Simulation summary

## amorphous InGaZnO4 of low density (5.24 g/cm³), O atom (neighbours Ga at 1.92 Å (which has 4 O), Ga at 1.94 Å (4 O), Zn at 2.00 Å (3 O), Zn at 2.34 Å (4 O); 2.68 Å from the defect) at an O vacancy (charge 0; the missing O was bonded to 2 In and 2 Zn; nearest metals In at 1.7 Å, Zn at 1.9 Å, In at 2.1 Å, Zn at 2.1 Å and Ga at 3.4 Å)
LAK ΔSCF on r2SCAN geometries results
remark: not checked against measurements; a learned potential made the glass
O 1s BE shift vs. mean O BE of the defect-free film: 0.43 eV